Simulation summary

formula, space group, functional, remark, result, experiment
Al1 In1 Zr8, P4/m, optB88-vdW, doubtful: it includes the strain energy of another functional's geometry, formation energy -0.2 eV per atom, -
In1 K1 O8 W2, P3̄m1, PBEsol, -, elastic constant C44 11.13 GPa; highest zone-centre vibration of the computed cell 998.1 cm⁻¹; Poisson's ratio (Hill average) 0.282; longitudinal speed of sound in a polycrystal 3.254 km/s; transverse speed of sound in a polycrystal 1.792 km/s; elastic Debye temperature 227.2 K, -
Al4 In3 Sb7, R3m, PET-OMat-S (machine-learned potential), -, bulk modulus 44 GPa, -
O3 W1, Pnma, SOGGA11, doubtful, calculated band gap 0.9 eV, "O3 W1 (phase not stated): band gap 2.8 eV (indirect, approximate)"
Al1 Cd1 Ga1 Na2 Se8 Zn3, P1, r2SCAN, -, formation energy -0.9 eV per atom, -
Ir1 Nb2 Ti3, R3̄m, SevenNet-0 (machine-learned potential), without LO-TO splitting, highest zone-center phonon 287 cm⁻¹, -
Ga1 La2 Pt1, P4/mmm, TM, doubtful, density of states within about 0.2 eV of the Fermi level 0.590 states/eV per atom, -
Be1 Cs4 P2, R3̄m, MACE-MPA-0 (machine-learned potential), -, lowest optical phonon at the zone centre (negative if imaginary) 35.28 cm⁻¹, -